According to HISS, the (110) VN surface [#109] (4.7 Å slab) has an ionisation energy of 3.92 eV.
According to LDA, the (11-20) ordered Cd0.75Hg0.25Te surface [#156] (9.2 Å slab) has an ionisation energy of 5.53 eV.